Simulation summary

crystal  space group  method  result
CuIr4Sr2Sb3  P-4m2, No. 115  PET-OMat-S (machine-learned potential)  mean atomic volume 21 Å³/atom
NbTeSeI2  C2/m  r2SCAN+D3(BJ)  ΔEf -0.7 eV/atom